[BEEF-vdW] CuAl2-type Ta2Ni (#140), biaxially strained by -3% in the (001) plane: calculated VBM–CBM gap = 0.00 eV [lab value: unstrained Ta2Ni (C16, I4/mcm): band gap = 0 eV (a metal, no gap)]
[GGA-PBEsol] Cu2GeS3 (Cmc21): G_H = 36.48 GPa, E_VRH = 95.82 GPa, Poisson's ratio ν_H in the Hill approximation = 0.313, polycrystalline P-wave velocity = 5.419 km s⁻¹, aggregate shear-wave velocity V_S = 2.825 km s⁻¹ [lab value: Cu2GeS3 (high-temperature cubic, F-43m): longitudinal speed of sound = 5.66 km/s (polycrystal, ultrasonic)]
[GGA-PBEsol] MgCdSi2As4 (I-4): c13 = 53.61 GPa, c33 = 78.58 GPa, c44 = 41.36 GPa, Poisson's ratio ν_H in the Hill approximation = 0.303, polycrystalline P-wave velocity = 4.908 km s⁻¹, aggregate shear-wave velocity V_S = 2.609 km s⁻¹
[DFT-LDA] CeIrPt (#74): average volume per atom = 17.7 A^3/atom
[HSE06+BSE] rhombohedral lanthanum gallate (#167), [0001] axis strained by -3%, remaining dimensions unchanged: BSE refractive index at 589 nm = 2.173
[GW (G0W0@HSE06)] Mg2CuInSe4 (I-42m), on the lattice of Mg2CuGaSe4: calculated VBM–CBM gap = 2.18 eV
[HSE] CuBi2MnO6 (C2/m) (remark: not the ground state): effective mass of electrons = 0.66 m_e
[r2SCAN+D3(BJ)] chalcopyrite CuAlS2 (I-42d), +2% uniaxial strain along [001]: ε_s = 7.9 [lab value: unstrained CuAlS2 (I-42d): static permittivity = 7]
[PBEsol+U] NaAsTi2O6 (#12): directional harmonic mean hole mass ⟨1/m_h*⟩⁻¹ = 1.208 m_e
[HSE] ordered Sn2.5Si1.5C (#160): mean density of states in a window of roughly ±0.2 eV centred on E_F = 0.233 states/eV per atom
[GGA-PBEsol] 8H-SiC (P63mc): wavenumber of the lowest-lying optical phonon at the Brillouin zone centre (negative if imaginary) = 109.3 cm-1
[GGA-PBEsol] TiMoNiAu (P4mm): mean density of states in a window of roughly ±0.2 eV centred on E_F = 1.208 states/eV per atom, mean Fermi speed = 1.893 10⁵ m/s, direction-averaged Drude plasma frequency = 3.582 eV, ω_p (basal plane) = 3.816 eV, intraband plasma frequency ω_p (E ∥ c) = 3.061 eV, direction-averaged ρλ = 8.458 10⁻¹⁶ Ω m²
[HSE] AuCuF6 (#148), applied [0001]–[11-20] shear of +1.5% (remark: doubtful): calculated minimum direct energy gap = 0.773 eV
[vdW-DF2] La6SbAs3Se2 (#5): calculated VBM–CBM gap = 0.00 eV
[GGA-PBEsol] Zn3HgSe2STe (Pm): formation energy = -0.47 eV atom⁻¹
[r2SCAN0] Be3Zn5S5Se3 (P3m1): calculated VBM–CBM gap = 3.90 eV
[MACE-MPA-0 (machine-learned potential)] Y3Rh2Ag (#123): formation energy = -0.69 eV atom⁻¹
[SCAN] MgZrNi2 (#225): mean density of states in a window of roughly ±0.2 eV centred on E_F = 0.666 states/eV per atom, mean Fermi speed = 5.002 10⁵ m/s
[HSE] Ba4SiGeO8 (#31), under 16 GPa: calculated VBM–CBM gap = 6.69 eV
[GGA-PBEsol] MgZn2O3 (#156), biaxially strained by +1.5% in the (0001) plane: wavenumber of the lowest-lying optical phonon at the Brillouin zone centre (negative if imaginary) = 79.66 cm-1
[DSH] Rb3AlH6 (Fm-3m): calculated minimum direct energy gap = 5.835 eV
[r²SCAN] In3GaNAs3 (P3m1): wavenumber of the lowest-lying optical phonon at the Brillouin zone centre (negative if imaginary) = 36.52 cm-1
[DFT-LDA] MgTiAuPt (#216): mean density of states in a window of roughly ±0.2 eV centred on E_F = 0.768 states/eV per atom, mean Fermi speed = 4.051 10⁵ m/s
[r²SCAN] Sc3Zn2Ga (#164): resistivity ρ at 300 K = 27.1 μΩ·cm